r2SCAN gives L21 SnCo2Mn (-1.5% equibiaxial strain in (001)) a density of states within about 0.2 eV of the Fermi level of 0.407 states/eV per atom, a mean Fermi velocity of 5.048 10⁵ m/s, a spin polarisation near the Fermi level of 25.37 %, a largest spin moment on one atom of 3.438 μB, an energy relative to the unstrained cell of 4.458 meV/atom and a mean in-plane stress, positive in tension of -3.628 GPa. When unstrained SnCo2Mn (L2_1, Fm-3m) is measured, the ordered moment is 3.6 μB (for Mn).
MACE-MPA-0 (machine-learned potential) gives ScK2RbCl6 [#148] (+1.5% axial strain in the [11-20] direction) an energy relative to the unstrained cell of 0.421 meV/atom and a uniaxial stress, positive in tension of 0.273 GPa.
AM05 predicts that Si2Ge3C [#44] has a volume of 18 Å³/atom.
HSE06 gives Au2Nb [#139] a density of states within about 0.2 eV of the Fermi level of 0.422 states/eV per atom and a mean Fermi velocity of 5.562 10⁵ m/s.
r2SCAN+rVV10+SOC gives Hf2S3 [#166] a volume of 20 Å³/atom.
vdW-DF2 predicts that Ru2Mo3Cr [#166] (-1.2% equibiaxial strain in (11-20)) has a calculated band gap of 0.0 eV.
PBEsol+DMFT predicts that Ni2SiO4 [#227] (under biaxial strain of +1.6% in the (110) plane, other dimensions fixed) has a largest lasting moment of a d shell in the paramagnet of 1.886 μB and a largest instantaneous moment of a d shell of 1.916 μB.
PBEsol gives Te [Pm-3m] a density of states within about 0.2 eV of the Fermi level of 0.553 states/eV per atom, a mean Fermi velocity of 16.02 10⁵ m/s, a Drude plasma energy (mean over directions) of 11.00 eV and a resistivity times mean free path, ρλ (mean over directions) of 6.512 10⁻¹⁶ Ω m².
r2SCAN predicts that TaNb3Pt [Cm] has a density of states within about 0.4 eV of the Fermi level of 0.792 states/eV per atom, a highest zone-centre vibration of the computed cell of 246.9 cm⁻¹ and an energy of mixing from Ta4Pt and Nb4Pt in the I4/m structure of -0.268 meV/atom.
MACE-MPA-0 (machine-learned potential) gives Ni2CuIn [P4/mmm] a shear modulus (Hill average) of 59.89 GPa, a Young's modulus (Hill average) of 157.0 GPa, an elastic constant C11 of 199.2 GPa, an elastic constant C12 of 94.43 GPa, an elastic constant C13 of 123.2 GPa and an elastic constant C33 of 166.8 GPa.
PBEsol predicts that LiAgGeO3 [P212121] (remark: doubtful) has a mean electronic relative permittivity of 4.446 and a long-wavelength refractive index (mean over directions) of 2.108.
r2SCAN predicts that Ru2CaGeAs [#107] (+0.5% equibiaxial strain in (100)) has a lattice constant c of 10.15 Å, a density of 7.156 g/cm³, a mean distance to the nearest neighbour of 2.586 Å, a shortest distance from Ge to its first shell of neighbours of 2.422 Å, a longest distance from Ge to its first shell of neighbours of 2.711 Å and a strain normal to the (100) plane of -0.347 %.
r2SCAN predicts that FeSi2 [P4/mmm] (-2.4% biaxial strain in the (001) plane, other dimensions held) has a lowest optical phonon at the zone centre (negative if imaginary) of 252.3 cm⁻¹.
HSE06+D3(BJ) predicts that Rh3P3I5Br [#157] has a calculated band gap of 0.5 eV.
v2-sregTM predicts that BiCuOTe [#129] has a density of states within about 0.2 eV of the Fermi level of 0.078 states/eV per atom.
r2SCAN gives marcasite-type FeSe2 (+2% equibiaxial strain in (010)) an energy relative to the unstrained cell of 12.09 meV/atom and a mean in-plane stress, positive in tension of 5.746 GPa.
HSE06 gives Zn2Hg2SeTe3 [P3m1] (-0.8% biaxial strain in the (10-10) plane) a calculated band gap of 0.4 eV.
r2SCAN predicts that InPdCoSc [#216] has a volume of 17 Å³/atom.
HSE06 predicts that Zr3N2 [#166] (at p = 4.5 GPa) has a volume of 14 Å³/atom.
r2SCAN predicts that RuRh2 [P-3m1] has a phonon-limited resistivity at 300 K of 7 μΩ cm.
OFR2 predicts that Al4YSr [#216] has a calculated band gap of 0.0 eV.
MS2 gives NaGeAs [#160] (with the lattice vectors of NaGeP) a calculated band gap of 0.7 eV.
PBEsol predicts that TaTi3N [#221] has an energy of formation of -0.8 eV/atom.
SG4 gives Ge2BiInTe5 [Cm] a calculated band gap of 0.0 eV.
r2SCAN predicts that MgCd3S3Te [#156] (remark: without LO-TO splitting) has a top optical phonon of 351 cm-1.
rigid-ion Morse (force field) predicts that SnSiO4 [P2221] has a lowest optical phonon at the zone centre (negative if imaginary) of -77.49 cm⁻¹.
r2SCAN gives SnZnAg2S2Te2 [#42] (remark: without LO-TO splitting) a top optical phonon of 288 cm-1.
PET-OMAD-S (machine-learned potential) gives AlAgZr [#187] a lowest optical phonon at the zone centre (negative if imaginary) of 99.69 cm⁻¹.
r2SCAN+SOC predicts that CsH2SI [#51] has a calculated band gap of 4.1 eV.
HSE06 predicts that ScCd3AlO6 [R3m] (at 12 GPa) has a volume of 12 Å³/atom.
r2SCAN+SOC predicts that AlRh6Si4 [P-6m2] has an energy of formation of -0.8 eV/atom.
r2SCAN predicts that Zn3HgS2Se2 [#156] (remark: without LO-TO splitting) has a top optical phonon of 331 cm-1.